compound; space group; system; functional; remark; V/N [Å^3/atom]
Ru4Al3Sn; No. 229; -; r²SCAN; -; 14.1
Mg3CaO4; No. 47; -; GGA-PBEsol; -; 10.5
Al4NP2Bi; No. 115; -; LAK; -; 20.0
SrAl2S2Se2; No. 66; -; HSE; -; 25.5
TiNi2Pb; No. 225; -; r²SCAN; -; 14.6
cubic perovskite BaMoO3; No. 221; biaxial ε_∥ = +1.2%, (001) plane; GGA-PBEsol; -; 13.1
Pb4GeSe3Te2; No. 160; -; GFN1-xTB (tight binding); -; 27.0
AsSeO; No. 139; -; MACE-MPA-0 (machine-learned potential); -; 17.0
ilmenite-type MgMnO3; -; -; HSE; not the ground state; 9.6
Al5N3As2; No. 8; -; MACE-MPA-0 (machine-learned potential); doubtful: it relaxed to a cell whose proportions differ from the given one's by over 8%; 14.7
Pb3S2BrCl; No. 8; -; GGA-PBEsol; -; 31.4
MgCdSi2As4; I-4; -; GGA-PBEsol; -; 23.6
Pb2HfTiO6; Imm2; at 12 GPa; SevenNet-l3i5+D3(BJ) (machine-learned potential); -; 13.0
tetragonal MnN; -; ε_[110] = -3%, uniaxial; HSE; -; 9.4
Cd5ZnSe4Te2; No. 8; -; r²SCAN; -; 29.8
In3B4P4As3; No. 160; -; PET-OMat-S (machine-learned potential); -; 17.9